ωB97X-D3(BJ) gives gaseous P(NEt2)2(OH) (name: bis(diethylamino)(hydroxy)phosphine) a Hirshfeld charge on the P atom of 0.21 e, a least positive Hirshfeld charge on one diethylamido ligand of -0.07 e, a most positive Hirshfeld charge on one diethylamido ligand of -0.04 e and a Hirshfeld charge on the hydroxo ligand of -0.10 e.